Calculated properties

At the DFT (PBEsol) level, interstitial O at the (211) twin boundary in C11b WSi2 (one solute atom per 0.85 nm²) (remark: not checked against measurements) shows a segregation energy at the most stable site, relative to an interstitial site in bulk WSi2 (negative = favourable) of -1.83 eV.
According to DFT (PBEsol), interstitial O at the coincidence interface of tetragonal WSi2(110) with Ta-terminated WC-type TaN(0001) (one solute atom per 0.71 nm², matched at 4:9 surface cells, rotated by 0.2°, TaN strained by 3.1% and 2.3%) (remark: not checked against measurements; an idealized interface, with no sites tried inside the TaN) has a segregation energy at the most stable site, relative to an interstitial site in bulk WSi2 (negative = favourable) of -4.15 eV.